Calculated properties

MgCu2SiS4 (Pmn21) (-3.6% biaxial strain in the (010) plane, other dimensions held) was studied in sX-LDA, where its computed band gap equals 3.15 eV. When unstrained MgCu2SiS4 (orthorhombic, Pmn21) is measured, the band gap is 3.2 eV.

Within r²SCAN+D3(BJ), monoclinic Ca2PbBr6 (C2/m) is found to have a lowest optical phonon frequency at Γ (imaginary shown as negative) of 14.78 cm-1.

monoclinic TlAlCl2F4 (C2/m) was studied in CAM-B3LYP, where its computed band gap equals 5.91 eV.

Cd3Zn3S4Se2 (P3m1) was studied in r2SCAN meta-GGA (remark: without LO-TO splitting), where its highest phonon wavenumber at q = 0 (without LO–TO splitting) equals 332 cm-1.

Within r2SCAN meta-GGA, tetragonal Rb2RuO2Cl4 (I4/mmm) is found to have a mean atomic volume of 25.9 Å^3/atom.

Cu3Si (P63/mmc) was studied in PET-MAD-S 1.6 (machine-learned potential), where its mean atomic volume equals 11.6 Å^3/atom.

Within HSE06 hybrid DFT, tetragonal CoRh2Pt (I-4m2) (remark: doubtful) is found to have a mean atomic volume of 13.9 Å^3/atom.

TiPt2Ga (P63/mmc) was studied in DFT (PBEsol), where its mean atomic volume equals 15.8 Å^3/atom.

Within SG4, Nb2TaVC4 (R-3m) is found to have a computed band gap of 0.00 eV.

YCuMnGe2 (I-4m2) (+1.5% uniaxial strain along [110], other dimensions held) was studied in r²SCAN+rVV10, where its net magnetization equals 0.74 μB per atom.

Within r2SCAN meta-GGA, BaAuO4 (P-1) (on the lattice of BaCuO4) is found to have a computed band gap of 0.72 eV.

tetragonal Au5InF8 (I-4m2) was studied in r2SCAN meta-GGA (remark: without LO-TO splitting), where its highest phonon wavenumber at q = 0 (without LO–TO splitting) equals 475 cm-1.

Within r2SCAN meta-GGA, tetragonal ordered BeS0.5Se0.5 (I-42d) (at p = 10 GPa) is found to have a relative volume change of -9.047 %.

chalcopyrite cadmium germanium arsenide was studied in DFT (PBEsol), where its mean atomic volume equals 25.0 Å^3/atom.

Within DFT (PBEsol), monoclinic MnNi2 (C2/m) (remark: not the ground state) is found to have a mean density of states in a window of roughly ±0.2 eV centred on EF of 1.207 states/eV per atom, a spin polarization P close to the Fermi level of 24.26 %, an arithmetic mean of the Voigt and Reuss shear moduli of 89.71 GPa, a Young's modulus E in the Hill approximation of 229.8 GPa, a maximum local spin moment of 3.042 μB and a ν_VRH of 0.281.

Within DFT (PBEsol), orthorhombic Ba2Ni2SnSbGe4 (Amm2) (with the lattice vectors of Ba2Pt2SnSbGe4) (remark: without LO-TO splitting) is found to have a highest phonon wavenumber at q = 0 (without LO–TO splitting) of 178 cm-1.